{"compound": "uranium iron phosphide (U2FeP2)", "space_group": "P63/mmc, #194", "method": "r2SCAN", "volumetric mass density [g cm⁻³]": 10.30, "energy above the convex hull of competing phases [meV per atom]": 134, "cohesive energy E_c [eV atom⁻¹]": 5.42, "electronic DOS g(E_F) [per eV per atom]": 1.00}
{"compound": "UAs2 (uranium diarsenide)", "space_group": "Cmmm, #65", "method": "HSE06", "maximum local magnetic moment [Bohr magnetons]": 2.05, "μ_0M [T]": 0.31, "energy change from FM to the most stable non-FM ordering [meV per magnetic atom]": 29, "observed": "UAs2 (tetragonal, P4/nmm): ordered moment = 1.6 μB (for U, neutron diffraction)"}
{"compound": "ZnC2O4 (zinc oxalate)", "space_group": "C2/m, #12", "method": "HSE06", "calculated minimum direct band gap [eV]": 4.09}
{"compound": "Li2PbGeI6", "space_group": "P-1", "method": "r2SCAN", "magnetic moment per atom [Bohr magnetons per atom]": 0.00}
{"compound": "intermetallic YV6Sn4", "space_group": "R-3m, #166", "system": "non-spin-polarized", "method": "r2SCAN", "rigidity modulus [GPa]": 67, "Young's modulus [GPa]": 171}
{"compound": "marcasite-type ruthenium dinitride", "method": "PBE", "volumetric mass density [g cm⁻³]": 7.85, "energy above the convex hull of competing phases [meV per atom]": 377, "cohesive energy E_c [eV atom⁻¹]": 5.40, "electronic DOS g(E_F) [per eV per atom]": 0.38}
{"compound": "MgH(BH4)", "space_group": "I-4, #82", "method": "r2SCAN", "formation energy from the elements [eV atom⁻¹]": -0.21}
{"compound": "intermetallic Ce12Ni2Sn3", "space_group": "I4/mmm, #139", "method": "r2SCAN", "volumetric mass density [g cm⁻³]": 7.86, "cohesive energy E_c [eV atom⁻¹]": 4.29, "electronic DOS g(E_F) [per eV per atom]": 1.40}